| Crystal | Symmetry | System | Theory | Remark | Result |
|---|---|---|---|---|---|
| hexagonal Ta5N6 | P63/mcm | V_N–O complex, O coordination: 5 Ta + 1 N | r²SCAN | the real crystal is probably full of vacancies, unlike this ideal one; rough, from a coarse k-mesh | trace of the relaxation volume tensor 1.2 Å^3 |
| α-Al2O3 | R-3c | Ga-O pair (Ga_Al–O_i), lowest formation energy configuration for each q | HSE | not checked against measurements | transition level (0/2−) above Ev 4.18 eV; pressure derivative of the (0/-2) level position above the valence-band maximum 10 meV/GPa; ∂(E_CBM − ε(0/-2))/∂P 41 meV/GPa |
| In-Ga-Zn oxide (amorphous, 1:2:1 metal atomic ratio) | - | Ga atom (bonded to 4 O at 1.80 to 1.86 Å), pristine, quenched model 8 | r²SCAN | such values missed their lab check; a learned potential made the glass | quadrupole interaction constant C_Q of the ⁷¹Ga nucleus -14.2 MHz; EFG asymmetry parameter η 0.49 |
| cubic AlNi | Pm-3m | randomly distributed substitutional F on Ni sites, c = 6.1/100 per lattice site, or 12% relative to Ni sites only | r²SCAN on PBEsol geometries | many defects may have changed form on relaxing | approx. Ni share of PDOS(EF) 89 %; approx. Al share of PDOS(EF) 10 %; approx. F share of PDOS(EF) 1 % |
| tetragonal Ta2Si | I4/mcm | freestanding NW (wire axis ∥ [110], D = 0.65 nm), modeled as a periodic Ta12Si6 cell of 18 atoms | PBEsol on rescaled r²SCAN geometries | not checked against measurements | energy per atom relative to the bulk crystal at 0 K 1.879 eV atom⁻¹; effective surface energy γ_eff at 0 K (excess energy per nominal area) 3.07 J m⁻² |
| reaction cyclo[C(CH3)(Si)CHCHCHCH]* → (MeCp)* + Si* on Si-terminated HfSi(210) (axes b < c < a) | - | - | RPBE//rev-vdW-DF2 | the barrier may be too low, as DFT didn't follow the whole path | barrier height from the adsorbed reactant to the transition state 0.16 eV |
| polar orthorhombic (Pca21) HfO2 with Sr on 6.25% of the cation sites and compensating vacancies on 3.12% of the O sites, with the dopants filling adjacent cation planes in turn, normal to the polar phase's c axis | - | stress-free, Hf30Sr2O62 cell, lowest unconstrained path found for polarization reversal in 32 formula units | GGA-PBEsol | not checked against measurements | polarization switching barrier 46.2 meV per formula unit |
| CuAu-I ordered InGaAs2 | P-4m2 | Si on Ga's site next to Zn on Ga's site, In and Ga in alternate (001) planes (the real alloy is mostly random), charge 0, Cs symmetry, local vibrational mode: the highest of 3 | RPBE at r²SCAN's lattice | - | harmonic frequency calculated in the 64-atom host supercell with one k-point 373 cm-1 |
| aqueous [Pt(C2H6NO)(H2O)2]⁺ | - | square planar, singlet, ligand bound by 1 alcohol O and 1 amine N; ligand, in any protonation state: ethanolamine | ωB97M-V/SMD//B3LYP-D4 with 12 explicit outer waters | - | net IAO charge on the outer-sphere waters 0.20 e |
| In-Ga-O in the amorphous phase (In:Ga at. ratio 1:5) | - | H atom (neighbours Ga at 1.60 Å (which has 4 O), Ga at 1.94 Å (4 O); nearest O at 2.30 and 2.37 Å) at an O vacancy with one H 4.1 Å away (charge +1; as H on metal; the missing O was bonded to 3 Ga; the metals nearest to the vacant site are Ga at 2.2 Å, Ga at 2.6 Å, Ga at 2.9 Å, Ga at 3.1 Å and Ga at 3.1 Å) | HSE06 on r²SCAN geometries | such values missed their lab check, which had only other elements; a learned potential made the glass | ²H QCC (C_Q) 0.060 MHz; EFG asymmetry parameter η 0.68 |
| In-Ga-Zn oxide (amorphous, 1:3:6 metal atomic ratio) | - | O atom (bonded to 2 Ga and 1 Zn; 2.55 Å from the defect) at an O vacancy (charge 0; the missing O was bonded to 1 Ga and 2 Zn; nearest metals Zn at 1.3 Å, Ga at 1.6 Å, Ga at 2.8 Å, Zn at 2.9 Å and Zn at 3.4 Å) | HSE06 on r²SCAN geometries | such values missed their lab check; a learned potential made the glass | electric quadrupole coupling constant C_Q of the O-17 nucleus 5.04 MHz |
| diamond cubic Si | Fd-3m | B on Si's site next to Se on Si's site, net spin 0 μB at charge +1 and 1 μB at charge 0 | HISS | this method missed its lab check | donor level (+/0) above Ev 1.17 eV; donor level (+/0) below Ec 0.25 eV |
| loss of one N atom from adsorbed N2O to the Ru(0001) surface, leaving NO* and N*, at a PF3 precoverage of 2.9 per nm² | - | surface cell area 1.02 nm² | harmonic transition-state theory on optB88-vdW//rev-vdW-DF2 | the same calculation in rev-vdW-DF2 missed its lab check on clean surfaces' barriers | log10(k1/s⁻¹), forward step, T = 200 °C 12.1; log10(k1/s⁻¹), forward step, T = 300 °C 12.2; log10(k1/s⁻¹), forward step, T = 400 °C 12.3; log10 of the site-normalized backward rate constant in s⁻¹ at unit coverages, 300 °C -6.5; log10 of the reactive uptake coefficient at 300 °C, excluding site blocking by the layer 0.0 |
| In-Ga-Zn oxide (amorphous, 2:1:2 metal atomic ratio) | - | O atom (bonded to 1 In, 1 Ga and 1 Zn; 2.54 Å from the defect) at an O vacancy (charge +2; the missing O was bonded to 2 In and 1 Zn; nearest metals In at 1.7 Å, In at 2.4 Å, Zn at 2.8 Å, Ga at 3.1 Å and Zn at 3.5 Å) | r²SCAN | not checked against measurements; a learned potential made the glass; without the cell's charged background, about 0.2 eV higher per unit of positive charge; with the core hole its sign may differ | initial-state O 1s core-level binding energy shift relative to the O average in the defect-free film -0.08 eV; change in the atom's initial-state O 1s binding energy on introducing the defect 0.25 eV |
| In-Zn-O in the amorphous phase (In:Zn at. ratio 5:1) | - | Zn atom (neighbours O at 1.95, 2.03 and 2.06 Å; H at 1.67 Å; nearest metal In at 3.01 Å; 1.67 Å from the defect) at an O vacancy holding two H (charge +2; as one H on metal and a hydroxyl; the missing O was bonded to 2 In and 1 Zn; nearest metals Zn at 1.8 Å, In at 2.2 Å, In at 2.5 Å, In at 3.4 Å and In at 3.4 Å) | LAK ΔSCF on r²SCAN geometries | not checked against measurements; a learned potential made the glass; without the cell's charged background, about 0.2 eV higher per unit of positive charge | EB(Zn 2p) − ⟨EB(Zn 2p, defect-free film)⟩ 0.65 eV |
| OH-covered monoclinic HfO2(-111) (2.3 terminal OH nm⁻², 2.3 bridging OH nm⁻²) | - | band of the O-H stretch of OH bonded to two Hf (one mode per cell) at the reacting site after the step O-MoF5* + H2O → O-MoF4(OH)* + HF (earlier: MoF6 binds at O-H and loses F as HF), cell area 1.3 nm² | rev-vdW-DF2 | not checked against measurements; other bonds also changed, which the equation doesn't show; the product may have lower forms | IR intensity per cell from the dynamic dipole normal to the surface 17 km/mol |